DFT results

Si2N2O(110) (Cmc21)/CdCN2(01-12) (R-3m) was studied in r²SCAN+rVV10, where its work of separation equals 1.60 J/m^2, its shortest interatomic distance across the interface equals 1.78 Å and its interface dipole potential step ΔV equals 1.54 eV. PdCoO2(01-12) (R-3m)/CoSi(110) (P213) was studied in r²SCAN+rVV10, where its work of separation equals 2.28 J/m^2, its shortest interatomic distance across the interface equals 1.73 Å and its Φ(film) − Φ(substrate) equals -0.100 eV. Within r²SCAN+rVV10, Xe(110) (Fm-3m)/BAs(110) (F-43m), fit 2 is found to have a work of separation of 0.130 J/m^2, a shortest interatomic distance across the interface of 4.02 Å and an interface dipole potential step ΔV of -0.135 eV. I4/mmm VNi3(101) on P63/mmc MoS2(0001) was studied in r²SCAN+rVV10 (remark: this method failed a lab check: work of separation), where its work of separation equals 1.80 J/m^2.